crystal; space group; method; E_coh (DMC) [eV/atom]
Ca5Al2Si3O14; C2/c; diffusion Monte Carlo on cohesion (with LDA's fixed nodes); 6.13